Computed values

NaCa3Bi2H (Immm, No. 71), (100) face, 4.6 Å slab by LDA -> ionization potential 3.3 eV
Ge2Bi2S5 (P-3m1, No. 164), isolated sheet, 2L by LDA -> ionization potential 5.9 eV
Zr2N2O (C2/m, No. 12), (010) face, 6.4 Å slab by GGA-PBEsol -> ionization potential 4.3 eV
Ga3Al2As3Sb2 (Cm), (010) surface, 8.3 Å film by HSE06 -> ionization potential 5.3 eV
MgCd5Te6 (Cm, No. 8), (010) face, 13.7 Å slab by r2SCAN+D3(BJ)-ATM -> ionization potential 5.7 eV
BeAg2I4 (I-42m, No. 121), (101) face, 5.6 Å slab by LDA -> ionization potential 6.1 eV
Nb3TeCl7, neutral chlorine vacancy defect (site 2 of 3) in a sheet, cell size N_atoms = 33 by HSE12 (remark: doubtful: differences from other cells or methods may come from unequal k-meshes, smearings or other settings) -> ionization potential 5.1 eV
RbHS (R3m), (11-20) surface, 12.9 Å film by GGA-PBEsol (remark: doubtful: this method may have relaxed the cell to another structure than the given one) -> ionization potential 4.7 eV
FeNb2O6 (C2/m, No. 12), (010) face, 7.5 Å slab by r2SCAN+rVV10 -> ionization potential 3.9 eV
Cs5CuSb2 (R-3m), (11-20) surface, 6.3 Å film by LDA -> ionization potential 1.0 eV
In3GaTe4 (R-3m), (11-20) surface, 4.3 Å film by GGA-PBEsol -> ionization potential 5.1 eV
BaMgSi (Pnma, No. 62), (010) face, 7.1 Å slab by r²SCAN -> ionization potential 3.1 eV
MgZn2S2Te (Imm2, No. 44), (100) face, 10.0 Å slab by MS0 -> ionization potential 5.2 eV
Rb3LuF6 (C2/m, No. 12), (010) face, 6.6 Å slab by HSE06 -> ionization potential 8.2 eV
Cd3Zn3S4Se2 (C2, No. 5), (100) face, 12.1 Å slab by r2SCAN+SOC -> ionization potential 6.1 eV
Zn2CdTe3 (Cmc2_1, No. 36), (100) face, 19.7 Å slab by optB86b-vdW -> ionization potential 5.4 eV
Sr2SiO4 (Fddd, No. 70), (001) face, 12.9 Å slab by mTASK -> ionization potential 5.7 eV
Pb4O2SBr2 (C2/m, No. 12), (010) face, 4.1 Å slab by HISS -> ionization potential 6.0 eV
PbHg4Se5 (Imm2), (100) surface, 4.4 Å film by GGA-PBEsol -> ionization potential 5.6 eV
rutile GeO2, (100) face, 4.4 Å slab by r²SCAN -> ionization potential 9.0 eV
ordered Cd0.8Hg0.2S0.6Te0.4 (Cm, No. 8), (010) face, 4.3 Å slab by r²SCAN -> ionization potential 5.8 eV
CuNiSbS3 (P2_12_12_1, No. 19), (010) face, 11.1 Å slab by SOGGA -> ionization potential 4.9 eV
HfPtS3Se, isolated sheet by HSEsol (remark: doubtful) -> ionization potential 6.6 eV
Mg2HfO4 (C2/m, No. 12), (100) face, 15.8 Å slab by HSE06 -> ionization potential 7.3 eV